At the r²SCAN+rVV10 on rescaled rev-vdW-DF2 geometries level, substitutional Ge at the Co site 4.1 Å below the Al/Co-terminated CoAl(110) surface (remark: the same calculation in rev-vdW-DF2 missed its lab check on pure metals; the slab may have a lower magnetic state) shows a Ge-for-Co substitutional energy E_subst (reference states: pure solid Ge, pure ferromagnetic solid Co) of 2.83 eV.
At the r²SCAN+rVV10 on rescaled rev-vdW-DF2 geometries level, P in place of one Ti atom in the top plane of the Si/Ti-terminated C54-TiSi2(131) surface (crystal axes a, b, c in order of increasing length) (remark: the same calculation in rev-vdW-DF2 missed its lab check on pure metals; metastable, as the impurity lies lower away from the site) shows a substitution energy of P for Ti (P referenced to gas-phase PH3 minus 3/2 H2, Ti to solid Ti) of 1.16 eV and a segregation energy relative to the equivalent site 4.6 Å below the surface (negative if this site is favored) of -2.72 eV.
At the r²SCAN+rVV10 on rescaled rev-vdW-DF2 geometries level, one Zr dopant at a first-layer Mo lattice site of the Mo(110) slab (remark: the same calculation in rev-vdW-DF2 missed its lab check on pure metals) shows an E_sub (Zr replacing Mo, solid Zr and Mo as references) of -1.20 eV and a segregation energy relative to the equivalent site 4.4 Å below the surface (negative if this site is favored) of -0.99 eV.
At the rev-vdW-DF2 level, substitutional W at the Si site 1.4 Å below the Si-terminated (011) surface of MnP-type RhSi (indexed with b < a < c) (remark: this method missed its lab check on pure metals; a whole plane shifted sideways, so it may depend on the slab's size) shows an E_sub (W replacing Si, solid W and Si as references) of 3.14 eV.
According to RPBE on rescaled rev-vdW-DF2 geometries, O in place of one Si atom 0.4 Å below the Si-terminated TaSi2(10-12) surface (O relaxes off the site) (remark: the same calculation in rev-vdW-DF2 missed its lab check on pure metals) has a substitution energy of O for Si (O referenced to gas-phase H2O minus H2, Si to solid Si) of -0.38 eV and a segregation energy relative to the equivalent site 4.2 Å below the surface (negative if this site is favored) of -3.42 eV.
At the BEEF-vdW on rescaled rev-vdW-DF2 geometries level, substitutional Ag at a lattice site 2.2 Å below the stepped Ir(211) surface (remark: the same calculation in rev-vdW-DF2 missed its lab check on pure metals) shows an E_sub (Ag replacing Ir, solid Ag and Ir as references) of 1.31 eV and a segregation energy relative to the equivalent site 4.6 Å below the surface (negative if this site is favored) of -0.34 eV.
According to RPBE on rescaled rev-vdW-DF2 geometries, Ga in place of one Si atom 4.5 Å below the Si-terminated hexagonal MoSi2(10-11) surface (remark: the same calculation in rev-vdW-DF2 missed its lab check on pure metals) has a substitution energy of Ga for Si (Ga referenced to gas-phase GaH3 minus 3/2 H2, Si to solid Si) of -0.58 eV.
At the rev-vdW-DF2 level, I substituting for one Nb atom at a depth of 0.7 Å in Si-terminated NbSi2(10-12) (I moves off-site on relaxation) (remark: this method missed its lab check on pure metals; a host atom moved far off its site) shows an incorporation energy of I in place of Nb (I supplied by gaseous HI minus ½ H2, displaced atom going to crystalline Nb) of 0.36 eV.
According to RPBE on rescaled rev-vdW-DF2 geometries, one chlorine atom incorporated in delta-phase Ni2Si at the nickel lattice site 3.8 Å below the (100) surface terminated by nickel (indexed with b < a < c, Cl off-site after relaxation) (remark: the same calculation in rev-vdW-DF2 missed its lab check on pure metals; the clean slab may be magnetic) has an E_sub (Cl from HCl(g) − ½ H2(g), Ni to FM bulk Ni) of 4.76 eV.
At the RPBE on rescaled rev-vdW-DF2 geometries level, substitutional Al at a site 1.9 Å below the Pd(100) surface (remark: the same calculation in rev-vdW-DF2 missed its lab check on pure metals) shows an E_sub (Al replacing Pd, solid Al and Pd as references) of -2.88 eV and a segregation energy relative to the equivalent site 3.9 Å below the surface (negative if this site is favored) of -0.11 eV.
At the BEEF-vdW on rescaled rev-vdW-DF2 geometries level, Mg substituting for one Ti atom at a depth of 1.3 Å in Al-terminated γ-TiAl(110) (indexing convention: 4 atoms per unit cell) (remark: the same calculation in rev-vdW-DF2 missed its lab check on pure metals) shows an E_sub (Mg replacing Ti, solid Mg and Ti as references) of 0.70 eV and a segregation energy relative to the equivalent site 4.2 Å below the surface (negative if this site is favored) of -0.15 eV.
At the rev-vdW-DF2 level, substitutional B at the Si site 3.8 Å below the Co/Si-terminated CoSi2(110) surface (remark: this method missed its lab check on pure metals) shows a substitution energy of B for Si (B referenced to gas-phase BH3 minus 3/2 H2, Si to solid Si) of 0.32 eV.
At the RPBE on rescaled rev-vdW-DF2 geometries level, W substituting for one Al atom in the top layer of Al/Sc-terminated Al3Sc(111) (remark: the same calculation in rev-vdW-DF2 missed its lab check on pure metals) shows an E_sub (W replacing Al, solid W and Al as references) of 2.21 eV and a segregation energy relative to the equivalent site 4.9 Å below the surface (negative if this site is favored) of 0.79 eV.
According to r²SCAN+rVV10 on rescaled rev-vdW-DF2 geometries, substitutional Pt at a site 2.4 Å below the Al(111) surface (remark: the same calculation in rev-vdW-DF2 missed its lab check on pure metals) has an E_sub (Pt replacing Al, solid Pt and Al as references) of -1.90 eV.
According to RPBE on rescaled rev-vdW-DF2 geometries, Mg in place of one W atom 2.2 Å below the W(110) surface (remark: the same calculation in rev-vdW-DF2 missed its lab check on pure metals) has an E_sub (Mg replacing W, solid Mg and W as references) of 1.34 eV and a segregation energy relative to the equivalent site 4.4 Å below the surface (negative if this site is favored) of 0.11 eV.
According to RPBE on rescaled rev-vdW-DF2 geometries, F_Si in WSi2(112) (tetragonal phase, Si termination, depth 4.4 Å) (remark: the same calculation in rev-vdW-DF2 missed its lab check on pure metals) has an incorporation energy of F in place of Si (F supplied by gaseous HF minus ½ H2, displaced atom going to crystalline Si) of 3.75 eV.